Calculated properties

compound	symmetry	case	functional	remark	formation enthalpy [eV]
tetragonal Mo3V4Ti	P4/mmm	neutral antisite Ti on the vanadium sublattice, vs. pure elements, 32 atoms/cell	DFT (PBEsol)	-	0.16
orthorhombic GaIn7P8	Fmm2	neutral P vacancy (site 4 of 4), vs. pure elements, 32 atoms/cell	HSE06 hybrid DFT	-	3.00
La5As4Sb	Immm	neutral Sb vacancy, 50-atom cell, from the pure elements	r2SCAN meta-GGA	-	2.85
orthorhombic SnGe3	Cmcm	neutral Sn vacancy, supercell of 32 atoms, under germanium-rich conditions	PET-OMat-S (machine-learned potential)	-	2.41
trigonal Au6Sr2Ge3	P31m	neutral Au vacancy (3-fold site), vs. pure elements, 33 atoms/cell	PET-OMAD-S (machine-learned potential)	doubtful: a label or description may not fit the structure that was computed	1.17
rhombohedral Zr6BI12	R-3	neutral native B interstitial, vs. pure elements, 38 atoms/cell	DFT (PBEsol)	-	1.51
rhombohedral Y8GeSe3S3	R-3m	neutral Y vacancy (5-fold site), vs. pure elements, 30 atoms/cell	PET-MAD-S 1.6 (machine-learned potential)	-	2.49
tetragonal GaPt6Y	P4/mmm	neutral Pt vacancy (next to 8 Pt and 4 Y), vs. pure elements, 32 atoms/cell	DFT (PBEsol)	-	1.65
cubic NiRuY2	Fm-3m	neutral Ru vacancy, vs. pure elements, 32 atoms/cell	DFT (PBEsol)	-	0.68
trigonal Fe2ScBa3O9	P-3m1	neutral antisite Sc on the Ba sublattice (site 2 of 2), vs. pure elements, 30 atoms/cell	r2SCAN+rVV10	-	-1.49
monoclinic SrAsH	P21/m	neutral As vacancy, vs. pure elements, 48 atoms/cell	PET-OMat-S (machine-learned potential)	-	1.29
monoclinic Cd5PbS3Te3	Cm	neutral antisite Pb on the Cd sublattice (site 4 of 5), vs. pure elements, 36 atoms/cell	rev-vdW-DF2	doubtful: it includes the strain energy of another functional's geometry	0.65